Computed values

We ran r2SCAN+rVV10 on amorphous HfO2–ZrO2–Y2O3–TiO2 (68.8 mol% HfO2, 20.1 mol% ZrO2, 5.8 mol% Y2O3, 5.3 mol% TiO2) (remark: a learned potential made the glass) and found that its electronic dielectric constant is 4.46 and its static dielectric constant is 20.2.
We ran r2SCAN+rVV10 on amorphous Zn62Ga38 oxide (remark: a learned potential made the glass) and found that its electronic dielectric constant is 3.89 and its static dielectric constant is 13.8.
We ran r2SCAN+rVV10 on amorphous Ta2O5–BaO–La2O3–GeO2 (39.7 mol% Ta2O5, 29 mol% BaO, 13 mol% La2O3, 18.3 mol% GeO2) (remark: a learned potential made the glass) and found that its electronic dielectric constant is 3.86 and its static dielectric constant is 18.6.
When amorphous Al57B35Si8 oxide is calculated with r2SCAN+rVV10 (remark: a learned potential made the glass), the electronic dielectric constant is 2.57 and the static dielectric constant is 6.77.
We ran r2SCAN+rVV10 on amorphous ZnO-SnO2 (molar ratio 64:36) (remark: a learned potential made the glass) and found that its electronic dielectric constant is 4.36 and its static dielectric constant is 15.8.
We ran r2SCAN+rVV10 on amorphous Hf83Al17 oxynitride with 5% N (remark: a learned potential made the glass) and found that its electronic dielectric constant is 4.34 and its static dielectric constant is 19.1.
We ran r2SCAN+rVV10 on amorphous B20C12H50N18 (1.810 g/cm3) (remark: a learned potential made the glass; the glass is under strong stress) and found that its electronic dielectric constant is 3.60 and its static dielectric constant is 4.95.
We ran r2SCAN+rVV10 on amorphous TiO2–SiO2–Ta2O5 (61.3 mol% TiO2, 31.2 mol% SiO2, 7.5 mol% Ta2O5) (remark: a learned potential made the glass) and found that its electronic dielectric constant is 3.94 and its static dielectric constant is 15.3.
When amorphous Nb2O5–La2O3–ZrO2 (26.7 mol% Nb2O5, 26 mol% La2O3, 47.3 mol% ZrO2) is calculated with r2SCAN+rVV10 (remark: a learned potential made the glass), the electronic dielectric constant is 4.48 and the static dielectric constant is 26.1.
We ran r2SCAN+rVV10 on amorphous Ge47Se37As16 (remark: a learned potential made the glass) and found that its electronic dielectric constant is 14.0 and its static dielectric constant is 20.9.
We ran r2SCAN+rVV10 on amorphous SnO2–Ga2O3–WO3 (72.8 mol% SnO2, 15.6 mol% Ga2O3, 11.6 mol% WO3) (remark: a learned potential made the glass) and found that its electronic dielectric constant is 4.10 and its static dielectric constant is 13.7.
When amorphous Zn45In39W16 oxide is calculated with r2SCAN+rVV10 (remark: a learned potential made the glass), the electronic dielectric constant is 4.30 and the static dielectric constant is 16.5.